First-principles data

Task: estimate the RPBE result for diffusion of the pair of substitutional S and a vacancy on Ru sites along the Σ5 (210)[001] symmetric tilt grain boundary in CsCl-type RuAl (remark: not checked against measurements; the defect's lowest form includes an antisite, and might come apart).
Answer: ΔE$_{seg}$ (reference: same defect in bulk RuAl, negative = segregation favored) -1.88 eV